Computed values

Compound & Symmetry & Case & Method & Result \\
\hline
TlFeO2 & R3 & - & DFT (r2SCAN) & magnetization M 0.00 μB/atom \\
GdVO$_4$ & P3$_1$21 & - & DFT (r2SCAN) & largest site-resolved magnetic moment 6.88 Bohr magnetons; μ$_{0M}$ 0.84 T; energy of the lowest non-ferromagnetic order relative to the ferromagnetic state 1 meV per magnetic atom \\
Cs$_4$MnS$_5$ & P-1 & - & DFT (r2SCAN) & mass per unit volume 3.67 g/cm^3; energy above the convex hull of competing phases 47 meV atom⁻¹; E$_{coh}$ 3.19 eV/atom \\
alpha-Cu(IO$_3$)$_2$ & - & - & hybrid DFT (HSE06) & calculated energy gap 3.48 eV \\
PbB$_4$O$_7$ & Pmn2$_1$ & - & the Bethe-Salpeter equation (on r2SCAN's bands) & BSE binding energy of the lowest singlet exciton 0.549 eV; E(first bright exciton) − E(S$_1$) 0.000 meV; energy of the first non-dark singlet exciton relative to the lowest singlet 0.000 meV; first bright exciton's total oscillator strength 0.58 per nm³; oscillator strength f of the lowest-energy bright exciton, maximized over light polarization 1.7 per nm³; exciton singlet–triplet splitting 654.4 meV \\
Tl$_2$PbTeBr$_2$ & I4/mmm & - & hybrid DFT (HSE06) & calculated energy gap 1.80 eV \\
K2TcCl6 & P-3m1 & - & PBE with spin-orbit coupling in second variation & MAE per unit volume K (PBE) 0.02 MJ/m³; E$_{MCA}$ per magnetic atom from DFT-PBE 0.035 meV; GGA-PBE orbital moment μ$_L$ of the atom with the largest local moment -0.035 Bohr magnetons \\
BiF3 & Ama2 & metal: Li, role: cathode & DFT (r2SCAN) & mean Li half-cell voltage on discharge to 1.5 V 2.86 V; specific capacity Q for Li at potentials ≥ 1.5 V 302 mAh/g; ΔV/V (Li half-cell, discharged to 1.5 V) 50 % \\
gamma-Be$_2$(BO$_3$)F & - & - & diffusion Monte Carlo on cohesion (with LDA's fixed nodes) & atomisation energy per atom calculated with diffusion QMC 6.23 eV/atom \\
ScInSe$_2$ & R-3m & - & hybrid DFT (HSE06) & calculated energy gap 0.54 eV \\
NaCa$_2$N$_6$ & I4/mmm & - & r2SCAN+rVV10 & magnetization M 0.00 μB/atom \\
Li$_5$Mg$_2$Cd$_3$P$_5$ & I-4m2 & - & DFT (r2SCAN) & K$_0$ 58 GPa \\
Sc$_2$Sn & Pnma & - & DFT (PBE) & formation energy -0.58 eV/atom \\
K$_2$PdBi$_2$ & Cmmm & - & hybrid DFT (HSE06) & calculated energy gap 0.00 eV \\
MnPtI$_6$ & R-3 & - & r2SCAN+U+rVV10 & mass per unit volume 6.35 g/cm^3; energy above the convex hull of competing phases 97 meV atom⁻¹ \\
calcite-type ScBO$_3$ & R-3c & - & DD-r2SCANH & DD-r²SCANH E$_g$(min. direct) − E$_g$(fundamental) 0.00 eV \\